Calculated properties

| Formula | Space group | Case | Theory | Remark | Result |
|---|---|---|---|---|---|
| TiN | Fm-3m | ordered alloy with Cu on 1 of 8 Ti sites, neutral Ti7CuN8 cell of symmetry R3m, in tension along [100], other stresses relaxed | r²SCAN | not checked against measurements; the cell distorts with no load, and only one orientation of that was followed; earlier instabilities weren't tested; the pure host has one before its peak | ideal tensile strength (first maximum of the true stress) 18.8 GPa; nominal tensile strain at the stress maximum 8.8 %; relative change in theoretical tensile strength σ_th vs. the pure host -44.6 % |
| boron nitride (BN) | P6₃mc | wurtzite phase, under uniaxial tensile stress in the [101̄0] direction | GGA-PBEsol | the same calculation in r2SCAN missed its lab check | ideal tensile strength (first maximum of the true stress) 72.0 GPa |
| Σ3 (111)[11̄0] symmetric tilt grain boundary in CsCl-type RuAl | - | T = 0 K, tension ⊥ GB, fixed transverse cell, 28-site bicrystal, min. width 4.2 Å, GB–GB distance 12 Å, E_cut = 450 eV | GGA-PBEsol | not checked against measurements; usually a few % past an instability | theoretical tensile strength (peak normal stress) 29.6 GPa |
| SiC | F-43m | in tension along [221], other stresses relaxed | GGA-PBEsol | the same calculation in r2SCAN missed its lab check | ideal tensile strength (first maximum of the true stress) 49.2 GPa |
| perfect-lattice fcc Ir | - | uniaxial tension normal to (210) at 0 K, lateral lattice fixed, no shear, minimal cell (slip suppressed) | r²SCAN | not checked against measurements | theoretical tensile strength (peak normal stress) 48.3 GPa |
| bulk IrAl in the CsCl structure, free of defects | - | uniaxial tension normal to (112) at 0 K, lateral lattice fixed, no shear, minimal cell (slip suppressed) | r²SCAN | not checked against measurements | theoretical tensile strength (peak normal stress) 35.1 GPa |